{"formula": "the gas-phase protolysis SiCl(NH2)3 + NH3 → Si(NH2)4 + HCl", "xc": "ωB97X-D3(BJ)", "TS entropy at 298 K and 1 bar relative to separated reactants (singlet pathway, step 1 of 2) [J/(mol K)]": -161.5, "change in zero-point energy from the free reactants to the transition state of step 1 of 2 on the singlet surface [kJ/mol]": 14.5}
{"formula": "RhF6 + In(CH3)3 → Rh(CH3)F5 + In(CH3)2F (gas-phase ligand exchange)", "xc": "ωB97X-D3(BJ)", "transition-state entropy at 298 K and 1 bar (relative to the separated reactants, quartet path, step 2 of 2) [J/(mol K)]": -138.6, "zero-point contribution to the transition-state enthalpy (relative to the separated reactants, quartet path, step 2 of 2) [kJ/mol]": -11.4}
{"formula": "gas-phase ligand exchange Ir(Me-amd)(CO)2 + SiH3N(CH3)2 → Ir(N(CH3)2)(CO)2 + SiH3N(C(CH3)(NCH3))(CH3)", "case": "Me-amd: N,N'-dimethylacetamidinate", "xc": "ωB97X-D3(BJ)", "TS entropy at 298 K and 1 bar relative to separated reactants (singlet pathway, step 2 of 2) [J/(mol K)]": -225.4, "change in zero-point energy from the free reactants to the transition state of step 2 of 2 on the singlet surface [kJ/mol]": 7.7}
{"formula": "gas-phase reaction Rh(CH2CHCH2)(CO)2 + PH3 → Rh(PH2)(CO)2 + CH3CHCH2", "xc": "ωB97X-D3(BJ)", "TS entropy at 298 K and 1 bar relative to separated reactants (singlet pathway, step 2 of 2) [J/(mol K)]": -149.8, "change in zero-point energy from the free reactants to the transition state of step 2 of 2 on the singlet surface [kJ/mol]": 3.3}
{"formula": "gas-phase reaction of Ru(CH2CHCH2)2(COD) and AlCl3 yielding Ru(CH2CHCH2)(COD)Cl and Al(CH2CHCH2)Cl2", "case": "cod: 1,5-cyclooctadiene", "xc": "ωB97X-D3(BJ)", "TS entropy at 298 K and 1 bar relative to separated reactants (singlet pathway, step 1 of 2) [J/(mol K)]": -171.1, "change in zero-point energy from the free reactants to the transition state of step 1 of 2 on the singlet surface [kJ/mol]": 0.8}
{"formula": "gas-phase ligand exchange Rh(acac)(cod) + Al(CH3)2Cl → Rh(cod)Cl + Al(acac)(CH3)2", "case": "acac: acetylacetonate, cod: 1,5-cyclooctadiene", "xc": "ωB97X-D3(BJ)", "TS entropy at 298 K and 1 bar relative to separated reactants (singlet pathway, step 2 of 2) [J/(mol K)]": -200.1, "change in zero-point energy from the free reactants to the transition state of step 2 of 2 on the singlet surface [kJ/mol]": 3.7}
{"formula": "gas-phase reaction Ir(acac)(CO)2 + AlH(CH3)2 → IrH(CO)2 + Al(acac)(CH3)2", "case": "acac: acetylacetonate", "xc": "ωB97X-D3(BJ)", "TS entropy at 298 K and 1 bar relative to separated reactants (singlet pathway, step 1 of 2) [J/(mol K)]": -193.8, "change in zero-point energy from the free reactants to the transition state of step 1 of 2 on the singlet surface [kJ/mol]": 5.8}
{"formula": "gas-phase protolysis Ru(dmpd)2 + HI → Ru(dmpd)I + Hdmpd", "case": "Hdmpd: 2,4-dimethyl-1,3-pentadiene, dmpd: 2,4-dimethylpentadienyl", "xc": "ωB97X-D3(BJ)", "TS entropy at 298 K and 1 bar relative to separated reactants (singlet pathway, step 2 of 2) [J/(mol K)]": -143.5, "change in zero-point energy from the free reactants to the transition state of step 2 of 2 on the singlet surface [kJ/mol]": 16.0}
{"formula": "gas-phase oxidative addition Ru(acac)2(CO) + N2H4 → Ru(acac)2(NH2)2(CO)", "case": "acac: acetylacetonate", "xc": "ωB97X-D3(BJ)", "remark": "spin-contaminated", "TS entropy at 298 K and 1 bar relative to separated reactants (singlet pathway, step 2 of 2) [J/(mol K)]": -167.9, "change in zero-point energy from the free reactants to the transition state of step 2 of 2 on the singlet surface [kJ/mol]": -5.8}
{"formula": "gas-phase silylation Rh(hfac)(CO)2 + SiHCl3 → Rh(SiCl3)(CO)2 + Hhfac", "case": "Hhfac: hexafluoroacetylacetone (enol), hfac: hexafluoroacetylacetonate", "xc": "ωB97X-D3(BJ)", "TS entropy at 298 K and 1 bar relative to separated reactants (singlet pathway, step 2 of 2) [J/(mol K)]": -162.6, "change in zero-point energy from the free reactants to the transition state of step 2 of 2 on the singlet surface [kJ/mol]": -5.6}
{"formula": "the gas-phase ligand exchange Ir(Me-amd)(CO)2 + AlH3 → IrH(CO)2 + AlH2(Me-amd)", "case": "Me-amd: N,N'-dimethylacetamidinate", "xc": "ωB97X-D3(BJ)", "TS entropy at 298 K and 1 bar relative to separated reactants (singlet pathway, step 1 of 2) [J/(mol K)]": -185.0, "change in zero-point energy from the free reactants to the transition state of step 1 of 2 on the singlet surface [kJ/mol]": 12.8}
{"formula": "the gas-phase reaction Ru(cyclo[CHCHCHCHN])(EtCp) + Si(OH)3(Si(OH)3) → Ru(cyclo[CHCHCHCHN])(Si(OH)3) + Si(OH)3(cyclo[C(CH2CH3)CHCHCHCH])", "case": "second reactant: a molecular model of an oxygen vacancy, which is an Si-Si bond; surface modeled: silica", "xc": "ωB97X-D3(BJ)", "TS entropy at 298 K and 1 bar relative to separated reactants (singlet pathway, step 1 of 2) [J/(mol K)]": -231.3, "change in zero-point energy from the free reactants to the transition state of step 1 of 2 on the singlet surface [kJ/mol]": 9.7}
{"formula": "gas-phase silyl group transfer between PtCl2(CO)2 and SiHCl3 producing Pt(SiCl3)Cl(CO)2 and HCl", "xc": "ωB97X-D3(BJ)", "TS entropy at 298 K and 1 bar relative to separated reactants (singlet pathway, step 1 of 2) [J/(mol K)]": -173.4, "change in zero-point energy from the free reactants to the transition state of step 1 of 2 on the singlet surface [kJ/mol]": -0.9}
{"formula": "gas-phase ligand exchange Sc(Me-amd)3 + BH3 → ScH(Me-amd)2 + BH2N(C(CH3)(NCH3))(CH3)", "case": "Me-amd: N,N'-dimethylacetamidinate", "xc": "ωB97X-D3(BJ)", "TS entropy at 298 K and 1 bar relative to separated reactants (singlet pathway, step 2 of 2) [J/(mol K)]": -162.2, "change in zero-point energy from the free reactants to the transition state of step 2 of 2 on the singlet surface [kJ/mol]": 10.2}